formula	system	functional	remark	result
clean (111) surface of copper	reaction TiBr4 → TiBr3* + Br* at a full inhibitor layer of aniline (bound by aniline → C6H6N* + ½ H2; 5.4 per nm²), less one molecule per cell,, lateral cell area: 1.48 nm²	rev-vdW-DF2//r2SCAN+rVV10	not checked against measurements; an inhibitor lifts off the surface, over an unknown barrier; from a constrained structure, not a true saddle; includes a rearrangement of the surface; the inhibitors move aside, over an unknown barrier; the top may be a constrained point on the way into the layer	energy of the transition state with respect to the separated reactants 0.43 eV; ΔE‡ shift of the TS level by the inhibitor (inhibited − uninhibited, best site on each) 1.61 eV
clean (0001) surface of ruthenium	reaction Ru(tmm)(CO)3 → C7H5O3Ru* + H* (by C-H scission; Ru(tmm)(CO)3 = tricarbonyl(trimethylenemethane)ruthenium) at a full inhibitor layer of (tert-butyl)(dimethylamino)dimethylsilane (bound by SiMe2(tBu)(NMe2) → SiC8H20N* + ½ H2; 1.9 per nm²), lateral cell area: 1.57 nm²	r2SCAN+rVV10	not checked against measurements; an unconfirmed saddle; the inhibitors move aside, over an unknown barrier	energy of the transition state with respect to the separated reactants 0.76 eV; activation barrier from the adsorbed state 1.38 eV; ΔE‡ shift of the TS level by the inhibitor (inhibited − uninhibited, best site on each) 4.39 eV
TiN (100), bare	reaction [C4H9S]* + Y(MeCp)3 → MeCp* + [C4H9S]Y(MeCp)2 (Y(MeCp)3 = tris(methylcyclopentadienyl)yttrium) at a full inhibitor layer of butanethiol (bound by BuSH → C4H9S* + ½ H2; 5.6 per nm²), less one molecule per cell,, at a gas pressure of 10 Pa, in a 1.78 nm² simulation cell	transition-state theory on rev-vdW-DF2//r2SCAN+rVV10	not checked against measurements; from a constrained structure, not a true saddle; its electronic state is in doubt; the final products' energy is unknown; the reference layer relaxed to a lower form; with estimated vibrations	log10 of the site-normalised net rate (s⁻¹) at 150 °C, parallel reactions not considered -51.2; log10 of the site-normalised net rate (s⁻¹) at 250 °C, parallel reactions not considered -41.9; log10 of the site-normalised net rate (s⁻¹) at 350 °C, parallel reactions not considered -35.5
W(110) surface covered by half a monolayer of oxygen on triply coordinated sites in a (2×1) pattern	reaction MoCl5 → MoCl4* + Cl*, at a gas pressure of 10 Pa, in a 1.13 nm² simulation cell	transition-state theory on rev-vdW-DF2//r2SCAN+rVV10	this method missed its lab check on sticking probabilities; an upper limit; no saddle was found	base-10 logarithm of the reactive sticking coefficient, 250 °C 0.0